Calculated properties

Q: What does r2SCAN give for RuAl3 (space group P63/mmc)?
A: The lattice constant a is 4.206 angstrom, the c is 7.945 angstrom, the mass density is 4.966 g/cm3 and the mean nearest-neighbour distance is 2.520 angstrom.

Q: What does TM give for Cd5Sn3 (space group P4/mmm) (same cell size and shape as In5Sn3) (remark: doubtful)?
A: The density of states within about 0.2 eV of the Fermi energy is 0.425 states/eV per atom.

Q: What does PET-OMAD-S (machine-learned potential) give for Ca3LaSe4 (space group Cmmm) (uniaxial strain ε = -1.5% along [010])?
A: The E(ε) − E(0) is 2.343 meV per atom and the axial stress under uniaxial loading (tensile positive) is -1.979 GPa.

Q: What does MACE-MPA-0 (machine-learned potential) give for Mn2Fe5Pd (space group P4mm) (remark: without LO-TO splitting)?
A: The highest optical phonon frequency at Γ is 216 1/cm.

Q: What does r2SCAN give for HfTaW2Si4 (space group Pmmm)?
A: The density of states within about 0.2 eV of the Fermi energy is 0.499 states/eV per atom.

Task: estimate the SCAN result for NiZn7 (space group Fm-3m) (-3.6% (111) biaxial strain).
Answer: density of states within about 0.2 eV of the Fermi energy 0.275 states/eV per atom

Task: estimate the PBEsol result for LiGaPb2O6 (space group P-31m).
Answer: ΔE_f -1.20 eV per atom

Task: estimate the HSE06 result for TaNbCo4Al2 (space group P4/mmm).
Answer: net spin moment 0.50 μB per atom

Q: What does rev-vdW-DF2 give for Sr4Au3Sb (space group I4/mmm) (-2% (001) biaxial strain)?
A: The density of states within about 0.2 eV of the Fermi energy is 0.548 states/eV per atom.

Q: What does r2SCAN give for NbWAl6 (space group Cmmm)?
A: The mass density is 5.945 g/cm3, the mean nearest-neighbour distance is 2.676 angstrom, the lattice constant a is 5.395 angstrom, the b lattice parameter is 16.23 angstrom, the c is 8.397 angstrom and the ⟨d_NN⟩ (W site, 12-fold coordination) is 2.778 angstrom.

Task: estimate the TASK result for Eu4Sb2O (space group I4/mmm).
Answer: computed energy gap 0.00 eV

Task: estimate the r2SCAN result for FePt2Pd (space group Pmmm) (on the lattice of FePt2Ni).
Answer: density of states within about 0.2 eV of the Fermi energy 0.648 states/eV per atom, mean Fermi speed 4.645 10⁵ m/s, spin polarisation near the Fermi level -17.53 %, largest atomic spin magnetic moment 3.368 μB and orbital magnetic moment of the most magnetic element 0.071 μB

Task: estimate the r2SCAN result for A15 Ti3Pt.
Answer: lattice constant a 5.027 angstrom, mass density 8.853 g/cm3 and mean nearest-neighbour distance 2.588 angstrom
Measurements on it find a = 5.033 Å (A15).

Task: estimate the HSE06 result for TaWV2C4 (space group C2/m).
Answer: atomic volume 9.7 Å³ per atom

Q: What does PBEsol give for CdIn8 (space group I4/mmm) (at 2 GPa)?
A: The atomic volume is 23.8 Å³ per atom.

Task: estimate the PBEsol result for Fe6GaGe2 (space group P-62m).
Answer: ΔE_f -0.08 eV per atom